At the r2SCAN with HSE06 band edges level, Na on Ca's site in CaSeO4 (space group I41/a) shows a no-phonon line energy for electron trapping by the defect in charge state 0 of 4.37 eV, a lattice reorganization energy λ (e⁻ capture, initial q = 0) of 1.37 eV, an average vibrational quantum for electron capture by a centre of charge 0 of 62 meV, a lower bound on the electron–phonon coupling strength (Huang–Rhys S) for electron capture at defect charge 0 of 22.0, a classical electron capture barrier ΔE_b (initial charge 0) of 1.64 eV and a luminescence band maximum for radiative capture of an electron by the defect with charge 0 of 3.00 eV.